Simulation summary

LaYCN2O2 (P3m1), at p = 10 GPa by SevenNet-l3i5 (machine-learned potential) -> mean atomic volume 14.4 Å^3/atom
AuCd-type NbPt, sheared by +1.8% between the [010] and [001] axes by SG4 -> lowest zone-center optical phonon frequency (negative if imaginary) 92.53 cm^-1
K2Te5 (C2/m) by PET-OMAD-S (machine-learned potential) (remark: without LO-TO splitting) -> highest Γ-point phonon frequency 134 cm^-1
In2AlN3 (P3m1), -1.5% uniaxial strain along [0001], other dimensions held by DFT (PBEsol) -> strain energy 3.283 meV/atom, σ_uniaxial (tensile > 0) -4.768 GPa
Sr3Be3SbAs2H3 (R3) by r2SCAN meta-GGA -> mean atomic volume 17.3 Å^3/atom
Y4N2Br5Cl (Cm) by r2SCAN meta-GGA -> mean atomic volume 25.8 Å^3/atom
CsBiN (C2/m), +2% biaxial strain parallel to (010), zero out-of-plane strain by r2SCAN+SOC -> average DOS within approximately ±0.2 eV of the Fermi level 0.593 states/eV per atom, strain energy 2.296 meV/atom, average in-plane stress (tensile positive) 0.445 GPa
MgIr2Ga (P4/mmm), +1.5% biaxial strain in the (100) plane by DFT-LDA -> mean atomic volume 14.0 Å^3/atom
Mg2BiSbO6 (R-3) by r2SCAN meta-GGA -> directional harmonic mean hole mass ⟨1/mh*⟩⁻¹ 2.240 m_0
ScAu2Sb (I4/mmm) by PET-MAD-S 1.6 (machine-learned potential) -> lowest zone-center optical phonon frequency (negative if imaginary) 59.72 cm^-1
GaAl2PAs2 (P3m1), ε_biax = +2.4% in the (0001) plane by PET-OMat-S (machine-learned potential) -> strain energy 12.15 meV/atom, average in-plane stress (tensile positive) 3.469 GPa
GaTaO4 (F-43m) by DFT (PBEsol) (remark: without LO-TO splitting) -> highest Γ-point phonon frequency 1039 cm^-1
Hf2InN (R3m) by HSEsol -> average DOS within approximately ±0.2 eV of the Fermi level 0.280 states/eV per atom, Fermi velocity averaged over the Fermi surface 6.099 10⁵ m/s
HgZn2S3 (P63mc) by DFT (PBEsol) -> lowest zone-center optical phonon frequency (negative if imaginary) 22.51 cm^-1
CaCuNiGa2 (I-4m2) by SevenNet-l3i5 (machine-learned potential) -> Hill shear modulus 17.69 GPa, modulus of elasticity (Hill average) 49.07 GPa, elastic constant C11 95.55 GPa, elastic constant C12 49.69 GPa, elastic constant C13 66.35 GPa, elastic constant C33 99.51 GPa
KNa4Br5 (R-3m) by HSE06 hybrid DFT -> calculated band gap Eg 5.31 eV
PdIrGe (P63mc) by DFT (PBEsol) -> bulk modulus B0 189 GPa
Mg3GaO (Pm-3m) by WC -> average DOS within approximately ±0.2 eV of the Fermi level 0.290 states/eV per atom
body-centered cubic K, ε_biax = -1% in the (001) plane by r2SCAN meta-GGA -> electron-phonon resistivity at 300 K 3.5 micro-ohm cm; vs measured: unstrained K (Im-3m): resistivity 6.15 μΩ cm (273 K)
Al5P3Sb2 (I-4m2) by r2SCAN meta-GGA -> effective mass of electrons 0.39 m_0
Pd2Cu2Zn (I4/mmm) by PET-OMat-S (machine-learned potential) -> Hill shear modulus 46.41 GPa, modulus of elasticity (Hill average) 125.8 GPa, elastic constant C11 178.7 GPa, elastic constant C12 121.9 GPa, elastic constant C13 136.3 GPa, elastic constant C33 160.3 GPa
KNaMg2As2 (P4mm) by r2SCAN meta-GGA (remark: doubtful) -> directional harmonic mean hole mass ⟨1/mh*⟩⁻¹ 0.410 m_0
YGaSe2 (Pm) by DFT (PBEsol) (remark: doubtful) -> effective mass of electrons 0.40 m_0
Sm2ZnGa (P4/mmm) by DFT-LDA -> total magnetic moment per atom 2.96 μB per atom